Calculations on Cs14TlAg7In6Cl42 (space group No. 148) with HSEsol yield a D_calc of 4.20 g/cc and an energy relative to the most stable decomposition products of 0 meV atom⁻¹.
With r2SCAN+rVV10, we obtain for Li4HgSn3F18 (space group No. 148) a total magnetic moment per atom of 0.00 μB per atom.
Calculations on a neutral N vacancy in Be4AlC2N (space group P3m1) with r2SCAN meta-GGA yield a vacancy-induced change in total magnetic moment of 0.00 μB.
In experiments on MgScO(BO3) (warwickite, Pnma), the density is 3.325 g/cm³ (X-ray diffraction). Calculations on MgScO(BO3) (space group No. 26) with r2SCAN meta-GGA yield a D_calc of 3.35 g/cc, an energy relative to the most stable decomposition products of 18 meV atom⁻¹ and a cohesive energy of the solid of 6.51 eV atom⁻¹.
Calculations on hexagonal YGaO3 (space group No. 185) with r2SCAN meta-GGA yield a r2SCAN high-frequency relative permittivity of 3.90.
With r2SCAN meta-GGA, we obtain for Na2HfMoO6 (space group No. 14) a formation enthalpy of -2.64 eV atom⁻¹.
Calculations on Na2B7C2N4H3 (space group No. 6) with HSE06 hybrid DFT yield a mean atomic volume of 9.8 Å³/atom.
Calculations on the V3NiO (1 5 0) surface (space group No. 63) with r2SCAN meta-GGA (remark: perhaps lowered by a distortion) yield a surface energy per unit area of 1.74 J/m2.